DFT results

- orthorhombic GaV6Ti (space group Amm2, no. 38): r²SCAN volume 13.8 Å³ per atom
- monoclinic CaV2O6 (calcium metavanadate) (space group C2/m, no. 12), (001) in-plane biaxial strain of -4.5%, no out-of-plane cell relaxation: HSE06+BSE binding energy of the lowest direct exciton 1.673 eV, energy of the lowest bright exciton 2.927 eV, refractive index at 589 nm with excitons 2.172
- cubic RuMn4Ta (space group F-43m, no. 216), +1% (111) biaxial strain: rVV10 volume 12.8 Å³ per atom
- Mg4TeSe3 (space group P63mc): r²SCAN highest zone-centre vibration of the computed cell 302.5 cm⁻¹, energy of mixing from MgTe and MgSe in the P63mc structure 10.92 meV/atom
- orthorhombic AlIn3As2Sb2 (space group Cmm2, no. 35): GGA-PBEsol volume 29.9 Å³ per atom
- rhombohedral BaSrBr2 (space group R-3m, no. 166), constrained to the SrCaBr2 lattice: LDA (VWN) density of states within about 0.2 eV of the Fermi level 0.720 states/eV per atom, mean Fermi velocity 3.607 10⁵ m/s
- cubic AlGaZn (space group F-43m, no. 216): LDA volume 16.9 Å³ per atom
- tetragonal InScN2 (space group P4/nmm, no. 129): PBEsol on HSE06 bands + spin-orbit coupling electron mobility at 300 K (along c) 0.001 cm²/(V s), hole mobility at 300 K (along c) 2.885 cm²/(V s)
- rhombohedral W2Ta2O11 (space group R-3m, no. 166): MACE-MPA-0+D3(BJ) (machine-learned potential) volume 16.4 Å³ per atom
- Rh2PdAl (space group I4/mmm), on the lattice of Rh2PdSn: r²SCAN calculated band gap 0.00 eV
- monoclinic BeMgO2 (space group Cm, no. 8): GGA-PBEsol mean electron mass 0.42 electron masses
- InAl2P2As (space group I-4m2), on the lattice of GaAl2P2As: B1WC calculated band gap 2.12 eV